Calculated properties

According to PBEsol, diffusion of the Si vacancy along the Σ11 (113)[1-10] symmetric tilt grain boundary in fluorite NiSi2 (remark: not checked against measurements) has a segregation energy from the same defect in bulk NiSi2 (negative if bound) of -0.47 eV.